Relaxed structures from a DFT study of NH adsorbed on Si-terminated CoSi2(111) precovered with 9.9 N per nm²

They can include metastable forms and reference structures, such as a clean host or a free molecule. Learned potentials proposed many of the starting structures, and made any amorphous part.

A slab (Co36N11Si72), relaxed in rev-vdW-DF2 with the first 54 atoms held:
119
Lattice="11.3475 0 0 -5.6737 9.8272 0 0 0 25" pbc="T T F"
Si 0 2.184 6
Si 3.783 2.184 6
Si 7.565 2.184 6
Si -1.891 5.46 6
Si 1.891 5.46 6
Si 5.674 5.46 6
Si -3.782 8.735 6
Si 0 8.735 6
Si 3.783 8.735 6
Co 1.891 1.092 6.772
Co 5.674 1.092 6.772
Co 9.456 1.092 6.772
Co 0 4.368 6.772
Co 3.783 4.368 6.772
Co 7.565 4.368 6.772
Co -1.891 7.643 6.772
Co 1.891 7.643 6.772
Co 5.674 7.643 6.772
Si 0 0 7.544
Si 3.783 0 7.544
Si 7.565 0 7.544
Si -1.891 3.276 7.544
Si 1.891 3.276 7.544
Si 5.674 3.276 7.544
Si -3.783 6.552 7.544
Si 0 6.552 7.544
Si 3.783 6.552 7.544
Si 1.891 1.092 9.088
Si 5.674 1.092 9.088
Si 9.456 1.092 9.088
Si 0 4.368 9.088
Si 3.783 4.368 9.088
Si 7.565 4.368 9.088
Si -1.891 7.643 9.088
Si 1.891 7.643 9.088
Si 5.674 7.643 9.088
Co 0 0 9.861
Co 3.783 0 9.861
Co 7.565 0 9.861
Co -1.891 3.276 9.861
Co 1.891 3.276 9.861
Co 5.674 3.276 9.861
Co -3.783 6.552 9.861
Co 0 6.552 9.861
Co 3.783 6.552 9.861
Si 0 2.184 10.633
Si 3.783 2.184 10.633
Si 7.565 2.184 10.633
Si -1.891 5.46 10.633
Si 1.891 5.46 10.633
Si 5.674 5.46 10.633
Si -3.782 8.735 10.633
Si 0 8.735 10.633
Si 3.783 8.735 10.633
Si -3.774 6.588 12.113
Si 0.02 0.034 12.162
Si 3.778 0.084 12.194
Si 5.749 3.189 12.212
Si 9.416 3.169 12.203
Si 2.013 3.259 12.209
Si 0.005 6.54 12.152
Si 3.786 6.469 12.155
Si 1.896 9.819 12.199
Co 0.035 2.283 12.942
Co -1.913 5.391 12.894
Co 1.865 5.422 12.917
Co 5.762 5.408 12.852
Co 3.75 8.649 12.886
Co -0.054 8.731 13.018
Co -3.791 8.825 13.07
Co 3.907 2.238 13.306
Co 7.655 2.012 13.431
Si -1.947 7.56 13.48
Si 7.582 4.271 13.611
Si 5.679 7.603 13.583
Si 1.811 7.669 13.749
Si 9.663 0.929 13.802
Si 5.715 1.005 13.778
Si 1.926 1.286 13.829
Si -0.046 4.449 13.775
Si 3.82 4.494 13.82
Si 6.002 5.539 15.057
Si 1.765 5.6 15.143
Si 3.788 8.338 15.133
Si -2.115 5.373 15.177
Si -0.724 8.783 15.203
Si -4.369 9.256 15.224
Si 0.035 2.44 15.258
Si 4.263 2.24 15.617
Co -2.778 7.668 15.556
Si 8.122 1.602 15.698
Co 7.51 3.836 15.902
Co 3.925 5.711 15.853
Co 5.762 7.592 15.91
Co 10.399 0.456 15.954
Co -0.049 4.666 16.236
Co 1.983 7.509 16.156
Co 1.553 1.314 16.297
N 5.654 2.78 16.534
N 2.903 2.604 16.618
N 0.164 8.171 16.617
Si -1.777 3.345 16.799
Co 5.482 0.34 16.872
N 7.391 0.594 16.926
Si -0.889 6.752 16.941
Si 2.416 4.197 17.049
Si 5.435 4.36 17.181
Si 7.264 6.654 17.377
Si -2.381 9.334 17.376
Si 3.034 9.504 17.532
N 6.989 4.971 17.627
N -2.461 7.469 17.618
Si 4.141 6.887 17.72
Si 5.92 9.353 17.824
N 3.918 5.071 17.864
N 1.81 0.17 17.96
N 2.795 7.878 18.002
N 10.158 0.39 18.078
N 5.813 7.561 18.073

A slab (Co36N11Si72), relaxed in rev-vdW-DF2 with the first 54 atoms held:
119
Lattice="11.3475 0 0 -5.6737 9.8272 0 0 0 25" pbc="T T F"
Si 0 2.184 6
Si 3.783 2.184 6
Si 7.565 2.184 6
Si -1.891 5.46 6
Si 1.891 5.46 6
Si 5.674 5.46 6
Si -3.782 8.735 6
Si 0 8.735 6
Si 3.783 8.735 6
Co 1.891 1.092 6.772
Co 5.674 1.092 6.772
Co 9.456 1.092 6.772
Co 0 4.368 6.772
Co 3.783 4.368 6.772
Co 7.565 4.368 6.772
Co -1.891 7.643 6.772
Co 1.891 7.643 6.772
Co 5.674 7.643 6.772
Si 0 0 7.544
Si 3.783 0 7.544
Si 7.565 0 7.544
Si -1.891 3.276 7.544
Si 1.891 3.276 7.544
Si 5.674 3.276 7.544
Si -3.783 6.552 7.544
Si 0 6.552 7.544
Si 3.783 6.552 7.544
Si 1.891 1.092 9.088
Si 5.674 1.092 9.088
Si 9.456 1.092 9.088
Si 0 4.368 9.088
Si 3.783 4.368 9.088
Si 7.565 4.368 9.088
Si -1.891 7.643 9.088
Si 1.891 7.643 9.088
Si 5.674 7.643 9.088
Co 0 0 9.861
Co 3.783 0 9.861
Co 7.565 0 9.861
Co -1.891 3.276 9.861
Co 1.891 3.276 9.861
Co 5.674 3.276 9.861
Co -3.783 6.552 9.861
Co 0 6.552 9.861
Co 3.783 6.552 9.861
Si 0 2.184 10.633
Si 3.783 2.184 10.633
Si 7.565 2.184 10.633
Si -1.891 5.46 10.633
Si 1.891 5.46 10.633
Si 5.674 5.46 10.633
Si -3.782 8.735 10.633
Si 0 8.735 10.633
Si 3.783 8.735 10.633
Si 11.309 0.034 12.144
Si -3.739 6.549 12.139
Si 3.819 6.535 12.138
Si 3.843 0.085 12.189
Si 9.425 3.117 12.223
Si 1.9 3.218 12.184
Si 5.758 3.284 12.21
Si 0.008 6.566 12.165
Si 1.805 9.818 12.214
Co 1.905 5.425 12.824
Co -1.815 5.344 12.857
Co 3.726 8.716 12.869
Co -3.744 8.849 12.858
Co 3.874 2.268 13.067
Co 5.752 5.512 13.061
Co -0.1 8.682 13.126
Co -0.009 2.114 13.151
Co 7.475 2.05 13.323
Si 3.838 4.438 13.639
Si 5.715 7.75 13.573
Si 0.104 4.357 13.74
Si -2.041 7.53 13.679
Si 1.835 7.679 13.691
Si 9.413 1.034 13.843
Si 1.993 1.183 13.771
Si 7.693 4.232 13.758
Si 5.572 0.975 13.953
Si 2.037 5.607 14.975
Si -1.722 5.321 15.087
Si 6.564 5.837 15.141
Si 3.858 8.426 15.077
Si -3.88 9.008 15.109
Si 3.914 2.431 15.428
Si -0.558 8.589 15.399
Si 0.369 2.507 15.454
Co 10.822 0.492 15.601
Co 4.297 5.73 15.565
Si 7.104 2.192 15.786
Co -2.839 7.123 15.851
Co 5.84 7.773 15.902
Co 2.062 7.481 16.043
Co 2.139 1.159 16.114
Co 7.93 4.362 16.153
Co 0.464 4.608 16.157
N 5.441 2.761 16.412
Co 5.009 0.677 16.493
N 0.199 7.571 16.59
N 7.277 0.777 16.788
Si 2.662 4.166 16.806
Si 5.582 4.411 17.029
Si -1.495 3.806 17.155
Si -1.036 6.604 17.283
Si 2.968 9.705 17.259
Si 4.173 7.027 17.5
N 10.178 0.585 17.599
N 4.03 5.191 17.555
Si -5.416 9.458 17.64
Si 7.232 6.685 17.687
Si -2.311 9.371 17.668
N 2.865 8.065 17.818
N 1.819 0.248 17.907
N 6.919 5.014 17.906
N -0.597 5.077 17.901
N -2.484 7.512 17.907
N 5.787 7.693 18.079

A slab (Co36N11Si72), relaxed in rev-vdW-DF2 with the first 54 atoms held:
119
Lattice="11.3475 0 0 -5.6737 9.8272 0 0 0 25" pbc="T T F"
Si 0 2.184 6
Si 3.783 2.184 6
Si 7.565 2.184 6
Si -1.891 5.46 6
Si 1.891 5.46 6
Si 5.674 5.46 6
Si -3.782 8.735 6
Si 0 8.735 6
Si 3.783 8.735 6
Co 1.891 1.092 6.772
Co 5.674 1.092 6.772
Co 9.456 1.092 6.772
Co 0 4.368 6.772
Co 3.783 4.368 6.772
Co 7.565 4.368 6.772
Co -1.891 7.643 6.772
Co 1.891 7.643 6.772
Co 5.674 7.643 6.772
Si 0 0 7.544
Si 3.783 0 7.544
Si 7.565 0 7.544
Si -1.891 3.276 7.544
Si 1.891 3.276 7.544
Si 5.674 3.276 7.544
Si -3.783 6.552 7.544
Si 0 6.552 7.544
Si 3.783 6.552 7.544
Si 1.891 1.092 9.088
Si 5.674 1.092 9.088
Si 9.456 1.092 9.088
Si 0 4.368 9.088
Si 3.783 4.368 9.088
Si 7.565 4.368 9.088
Si -1.891 7.643 9.088
Si 1.891 7.643 9.088
Si 5.674 7.643 9.088
Co 0 0 9.861
Co 3.783 0 9.861
Co 7.565 0 9.861
Co -1.891 3.276 9.861
Co 1.891 3.276 9.861
Co 5.674 3.276 9.861
Co -3.783 6.552 9.861
Co 0 6.552 9.861
Co 3.783 6.552 9.861
Si 0 2.184 10.633
Si 3.783 2.184 10.633
Si 7.565 2.184 10.633
Si -1.891 5.46 10.633
Si 1.891 5.46 10.633
Si 5.674 5.46 10.633
Si -3.782 8.735 10.633
Si 0 8.735 10.633
Si 3.783 8.735 10.633
Si 0.013 6.519 12.148
Si -3.761 6.561 12.144
Si 3.845 0.048 12.194
Si -0.01 0.09 12.175
Si 9.388 3.134 12.206
Si 1.992 3.245 12.187
Si 5.721 3.247 12.232
Si 3.853 6.585 12.155
Si 1.792 9.809 12.205
Co -1.871 5.358 12.832
Co 1.963 5.459 12.819
Co 3.755 8.819 12.893
Co -3.762 8.857 12.883
Co 0.029 2.247 12.963
Co 5.739 5.505 13.081
Co -0.109 8.6 13.118
Co 3.878 2.179 13.22
Co 7.513 2.033 13.331
Si 0.104 4.424 13.642
Si 5.673 7.766 13.62
Si 3.84 4.379 13.704
Si -2.063 7.524 13.749
Si 1.903 7.688 13.678
Si 1.921 1.179 13.797
Si 7.646 4.216 13.768
Si 5.642 0.88 13.94
Si 9.56 1.127 13.956
Si -1.795 5.251 15.006
Si 2.029 5.602 14.983
Si 3.869 8.674 15.131
Si -3.834 8.916 15.108
Si 0.215 2.436 15.242
Si 6.51 5.87 15.156
Si -0.158 8.18 15.406
Si 4.099 2.06 15.585
Co 4.267 5.773 15.557
Si 7.121 2.243 15.799
Co -2.974 6.996 15.908
Co 5.777 7.829 15.946
Co 0.266 4.691 15.995
Co 2.06 7.571 15.991
Co 1.688 1.089 16.184
Co 7.961 4.39 16.223
Co 10.384 0.773 16.328
N 5.496 2.822 16.359
Co 5.328 0.227 16.484
N 0.129 6.792 16.516
N 2.841 2.593 16.622
N 7.143 0.762 16.766
Si -1.596 3.067 16.866
Si 2.426 4.199 16.938
Si 5.459 4.419 17.007
Si 2.855 9.665 17.125
Si -1.281 6.121 17.291
Si -2.276 9.03 17.346
N 3.901 5.183 17.527
Si 4.1 7.034 17.5
N -0.969 4.476 17.704
Si 7.138 6.602 17.744
Si -5.315 9.447 17.697
N 2.784 8.073 17.832
N 2.001 0.022 17.908
N 6.82 4.929 17.898
N -2.505 7.253 17.965
N 5.729 7.65 18.102

A slab (Co36HN12Si72), relaxed in rev-vdW-DF2 with the first 54 atoms held:
121
Lattice="11.3475 0 0 -5.6737 9.8272 0 0 0 25" pbc="T T F"
Si 0 2.184 6
Si 3.783 2.184 6
Si 7.565 2.184 6
Si -1.891 5.46 6
Si 1.891 5.46 6
Si 5.674 5.46 6
Si -3.782 8.735 6
Si 0 8.735 6
Si 3.783 8.735 6
Co 1.891 1.092 6.772
Co 5.674 1.092 6.772
Co 9.456 1.092 6.772
Co 0 4.368 6.772
Co 3.783 4.368 6.772
Co 7.565 4.368 6.772
Co -1.891 7.643 6.772
Co 1.891 7.643 6.772
Co 5.674 7.643 6.772
Si 0 0 7.544
Si 3.783 0 7.544
Si 7.565 0 7.544
Si -1.891 3.276 7.544
Si 1.891 3.276 7.544
Si 5.674 3.276 7.544
Si -3.783 6.552 7.544
Si 0 6.552 7.544
Si 3.783 6.552 7.544
Si 1.891 1.092 9.088
Si 5.674 1.092 9.088
Si 9.456 1.092 9.088
Si 0 4.368 9.088
Si 3.783 4.368 9.088
Si 7.565 4.368 9.088
Si -1.891 7.643 9.088
Si 1.891 7.643 9.088
Si 5.674 7.643 9.088
Co 0 0 9.861
Co 3.783 0 9.861
Co 7.565 0 9.861
Co -1.891 3.276 9.861
Co 1.891 3.276 9.861
Co 5.674 3.276 9.861
Co -3.783 6.552 9.861
Co 0 6.552 9.861
Co 3.783 6.552 9.861
Si 0 2.184 10.633
Si 3.783 2.184 10.633
Si 7.565 2.184 10.633
Si -1.891 5.46 10.633
Si 1.891 5.46 10.633
Si 5.674 5.46 10.633
Si -3.782 8.735 10.633
Si 0 8.735 10.633
Si 3.783 8.735 10.633
Si -3.747 6.56 12.148
Si 3.835 6.583 12.139
Si 3.821 0.009 12.18
Si -0.008 0.061 12.178
Si 9.414 3.145 12.193
Si 1.941 3.241 12.161
Si 5.729 3.252 12.205
Si -0.004 6.567 12.173
Si 1.81 9.778 12.197
Co 1.926 5.466 12.824
Co -1.859 5.375 12.857
Co -3.764 8.817 12.911
Co 3.746 8.78 12.908
Co 0.02 2.212 12.973
Co 3.833 2.196 13.114
Co 5.733 5.495 13.051
Co 7.546 2.04 13.268
Co -0.126 8.621 13.303
Si 0.097 4.39 13.649
Si 3.812 4.423 13.609
Si 5.667 7.734 13.627
Si 5.643 0.96 13.746
Si 7.639 4.244 13.722
Si 1.89 7.665 13.713
Si 1.917 1.143 13.8
Si -2.067 7.51 13.833
Si 9.559 1.089 13.94
Si -1.79 5.201 15.032
Si 2.008 5.538 14.998
Si 3.84 8.629 15.129
Si -3.895 8.86 15.138
Si 0.198 2.348 15.245
Si 6.431 5.812 15.164
Si 4.114 2.396 15.276
Si 7.234 2.243 15.587
Co 4.194 5.625 15.619
Si -0.154 8.184 15.627
Co 0.296 4.577 16.029
Co -3.05 6.912 15.973
Co 2.038 7.526 16.038
Co 5.702 7.765 15.976
Co 7.922 4.324 16.147
Co 1.685 1.025 16.213
N 5.589 2.875 16.203
Co 10.347 0.707 16.344
N 3.05 2.375 16.65
N 0.133 6.66 16.558
N 7.082 0.883 16.743
Co 5.252 1.106 16.827
Si -1.619 3.038 16.883
Si 2.487 4.022 16.927
N -0.92 9.18 16.868
Si 5.481 4.396 17.043
Si 2.737 9.67 16.995
Si -1.285 5.974 17.331
Si -2.484 8.71 17.35
Si 4.094 6.931 17.464
N 3.879 5.064 17.608
Si -5.334 9.378 17.712
N -0.885 4.36 17.767
Si 7.091 6.46 17.83
N 2.764 8.051 17.898
N 6.813 4.801 18.005
N -3.675 9.74 17.964
N -2.553 7.044 18.084
N 5.692 7.557 18.138
H 2.134 7.852 18.682

A slab (Co36HN12Si72), relaxed in rev-vdW-DF2 with the first 54 atoms held:
121
Lattice="11.3475 0 0 -5.6737 9.8272 0 0 0 25" pbc="T T F"
Si 0 2.184 6
Si 3.783 2.184 6
Si 7.565 2.184 6
Si -1.891 5.46 6
Si 1.891 5.46 6
Si 5.674 5.46 6
Si -3.782 8.735 6
Si 0 8.735 6
Si 3.783 8.735 6
Co 1.891 1.092 6.772
Co 5.674 1.092 6.772
Co 9.456 1.092 6.772
Co 0 4.368 6.772
Co 3.783 4.368 6.772
Co 7.565 4.368 6.772
Co -1.891 7.643 6.772
Co 1.891 7.643 6.772
Co 5.674 7.643 6.772
Si 0 0 7.544
Si 3.783 0 7.544
Si 7.565 0 7.544
Si -1.891 3.276 7.544
Si 1.891 3.276 7.544
Si 5.674 3.276 7.544
Si -3.783 6.552 7.544
Si 0 6.552 7.544
Si 3.783 6.552 7.544
Si 1.891 1.092 9.088
Si 5.674 1.092 9.088
Si 9.456 1.092 9.088
Si 0 4.368 9.088
Si 3.783 4.368 9.088
Si 7.565 4.368 9.088
Si -1.891 7.643 9.088
Si 1.891 7.643 9.088
Si 5.674 7.643 9.088
Co 0 0 9.861
Co 3.783 0 9.861
Co 7.565 0 9.861
Co -1.891 3.276 9.861
Co 1.891 3.276 9.861
Co 5.674 3.276 9.861
Co -3.783 6.552 9.861
Co 0 6.552 9.861
Co 3.783 6.552 9.861
Si 0 2.184 10.633
Si 3.783 2.184 10.633
Si 7.565 2.184 10.633
Si -1.891 5.46 10.633
Si 1.891 5.46 10.633
Si 5.674 5.46 10.633
Si -3.782 8.735 10.633
Si 0 8.735 10.633
Si 3.783 8.735 10.633
Si -3.767 6.566 12.146
Si 3.835 0.031 12.191
Si -0.015 0.093 12.176
Si 9.404 3.14 12.212
Si 2.01 3.237 12.196
Si 5.72 3.23 12.246
Si 0.014 6.534 12.153
Si 3.836 6.598 12.15
Si 1.795 9.808 12.2
Co -1.871 5.375 12.834
Co 1.962 5.455 12.81
Co -3.775 8.849 12.886
Co 3.745 8.826 12.904
Co 0.052 2.256 12.957
Co 5.709 5.52 13.047
Co -0.108 8.614 13.135
Co 3.882 2.146 13.25
Co 7.553 2.014 13.37
Si 0.095 4.434 13.638
Si 5.648 7.77 13.63
Si 7.621 4.24 13.685
Si 3.838 4.354 13.694
Si 1.901 7.687 13.689
Si 1.914 1.163 13.818
Si -2.062 7.529 13.758
Si 5.67 0.896 13.921
Si 9.593 1.12 13.962
Si -1.825 5.237 15.022
Si 2.039 5.586 14.966
Si 6.479 5.848 15.136
Si -3.849 8.874 15.104
Si 0.221 2.452 15.24
Si 3.835 8.697 15.174
Si -0.155 8.23 15.431
Si 4.096 1.949 15.633
Co 4.263 5.696 15.557
Si 7.118 2.081 15.922
Co -2.988 6.972 15.924
Co 7.829 4.277 16.047
Co 0.29 4.696 15.992
Co 2.048 7.518 15.987
Co 5.749 7.804 15.964
Co 10.289 0.878 16.235
Co 1.612 1.029 16.211
N 5.482 2.674 16.469
N 0.13 6.819 16.5
Co 5.338 0.202 16.645
N 2.806 2.506 16.621
Si -1.621 3.274 16.759
Si 2.418 4.13 16.891
N 7.223 0.71 17.031
Si 5.468 4.318 17.005
Si -1.245 6.134 17.309
Si -2.354 9.029 17.372
Si 2.924 9.567 17.364
N 3.897 5.072 17.516
Si 4.1 6.903 17.498
N -0.863 4.511 17.746
Si 7.146 6.496 17.745
Si 5.967 9.292 17.724
N 2.782 7.915 17.833
N 6.825 4.833 17.894
N -2.525 7.22 17.969
N -3.784 9.815 17.962
N 5.724 7.518 18.113
N 10.142 0.305 18.214
H 10.174 1.085 18.875

A slab (Co36N11Si72), relaxed in rev-vdW-DF2 with the first 54 atoms held:
119
Lattice="11.3475 0 0 -5.6737 9.8272 0 0 0 25" pbc="T T F"
Si 0 2.184 6
Si 3.783 2.184 6
Si 7.565 2.184 6
Si -1.891 5.46 6
Si 1.891 5.46 6
Si 5.674 5.46 6
Si -3.782 8.735 6
Si 0 8.735 6
Si 3.783 8.735 6
Co 1.891 1.092 6.772
Co 5.674 1.092 6.772
Co 9.456 1.092 6.772
Co 0 4.368 6.772
Co 3.783 4.368 6.772
Co 7.565 4.368 6.772
Co -1.891 7.643 6.772
Co 1.891 7.643 6.772
Co 5.674 7.643 6.772
Si 0 0 7.544
Si 3.783 0 7.544
Si 7.565 0 7.544
Si -1.891 3.276 7.544
Si 1.891 3.276 7.544
Si 5.674 3.276 7.544
Si -3.783 6.552 7.544
Si 0 6.552 7.544
Si 3.783 6.552 7.544
Si 1.891 1.092 9.088
Si 5.674 1.092 9.088
Si 9.456 1.092 9.088
Si 0 4.368 9.088
Si 3.783 4.368 9.088
Si 7.565 4.368 9.088
Si -1.891 7.643 9.088
Si 1.891 7.643 9.088
Si 5.674 7.643 9.088
Co 0 0 9.861
Co 3.783 0 9.861
Co 7.565 0 9.861
Co -1.891 3.276 9.861
Co 1.891 3.276 9.861
Co 5.674 3.276 9.861
Co -3.783 6.552 9.861
Co 0 6.552 9.861
Co 3.783 6.552 9.861
Si 0 2.184 10.633
Si 3.783 2.184 10.633
Si 7.565 2.184 10.633
Si -1.891 5.46 10.633
Si 1.891 5.46 10.633
Si 5.674 5.46 10.633
Si -3.782 8.735 10.633
Si 0 8.735 10.633
Si 3.783 8.735 10.633
Si -3.741 6.565 12.148
Si 3.833 6.577 12.141
Si -0.023 0.048 12.178
Si 9.42 3.154 12.177
Si 1.918 3.254 12.153
Si 5.716 3.259 12.187
Si 0.005 6.583 12.173
Si -1.835 9.82 12.189
Si 1.814 9.783 12.214
Co -1.846 5.385 12.842
Co 1.913 5.485 12.855
Co -3.764 8.809 12.902
Co 3.736 8.758 12.927
Co 0.001 2.2 12.97
Co 3.81 2.194 13.061
Co 5.741 5.483 13.07
Co 7.525 2.083 13.216
Co -0.094 8.608 13.355
Si 3.801 4.428 13.587
Si 5.67 7.721 13.627
Si 7.671 4.268 13.704
Si 0.099 4.375 13.658
Si 5.634 0.957 13.755
Si 1.904 1.131 13.782
Si -2.043 7.533 13.84
Si 1.906 7.668 13.799
Si 9.515 1.078 13.924
Si -1.752 5.266 15.001
Si 2.013 5.516 15.05
Si -3.886 8.839 15.126
Si 0.178 2.311 15.229
Si 4.075 2.436 15.195
Si 6.473 5.79 15.172
Si 3.881 8.616 15.156
Si 7.229 2.396 15.515
Co 4.225 5.599 15.595
Si -0.013 8.174 15.745
Co 0.285 4.543 16.049
Co -3.04 6.916 15.974
Co 5.729 7.741 15.963
N 5.556 2.907 16.082
Co 1.655 0.985 16.21
Co 8.053 4.39 16.24
Co 2.215 7.532 16.225
Co 10.277 0.699 16.361
N 7.011 0.969 16.537
N 3.075 2.266 16.613
N 0.14 6.615 16.645
Co 5.184 1.141 16.687
Si -1.658 2.878 16.879
N -0.907 9.178 16.893
Si 2.544 9.663 16.884
Si 2.491 3.904 16.962
Si 5.509 4.349 17.028
Si -1.331 5.985 17.339
Si -2.481 8.719 17.36
Si 3.961 6.801 17.54
N 3.919 4.903 17.569
N -1.102 4.317 17.682
Si -5.388 9.33 17.701
Si 7.063 6.461 17.806
N -3.724 9.717 17.947
N 6.837 4.785 17.974
N -2.583 7.058 18.097
N 5.625 7.507 18.085
